Simulation summary

linear response in r2SCAN gives Pr₅Co₂B₆ [R3̄m, rhombohedral] an electron-phonon coupling λ in r2SCAN of 0.15.

linear response in r2SCAN gives Ba₃Ag₂Au₃ [P6̄2m, hexagonal] an electron-phonon coupling λ in r2SCAN of 0.21.

linear response in r2SCAN predicts that CsCl-type CaPd has an electron-phonon coupling λ in r2SCAN of 0.14.

linear response in r2SCAN predicts that LaCuSb₂ [P4/nmm, tetragonal] has an electron-phonon coupling λ in r2SCAN of 0.58.

linear response in r2SCAN gives Sc₂TiN₃ [I4/mmm, tetragonal] an electron-phonon coupling λ in r2SCAN of 0.44.

linear response in r2SCAN predicts that La₂Pd₂In [P4/mbm, tetragonal] has an electron-phonon coupling λ in r2SCAN of 0.59.

linear response in r2SCAN predicts that In₂AsS [P4/mmm, tetragonal] has an electron-phonon coupling λ in r2SCAN of 0.47.

linear response in r2SCAN gives Ni₂TaAl [Fm3̄m, cubic] an electron-phonon coupling λ in r2SCAN of 0.86.